Calculated properties

Compound & Space group & System & Method & Remark & Surface formation energy [J m-2] \\
\hline
(110)-oriented tetragonal YLaCa$_2$ surface & No. 99 & 5.3 Å thin film & MS-PBEl & doubtful: it includes the strain energy of another functional's geometry & 0.62 \\
(311)-oriented Cu3Au-type InPt$_3$ surface & - & 7.2 Å thin film & MACE-MPA-0 (machine-learned potential) & - & 1.59 \\
(11$\bar{2}$0)-oriented rhombohedral RbBS$_2$ surface & No. 167 & 7.9 Å thin film & DFT-PBEsol & - & 0.22 \\
(110)-oriented tetragonal YMg$_5$Ba$_4$ surface & No. 123 & 8.7 Å thin film & DFT-PBEsol & - & 0.55 \\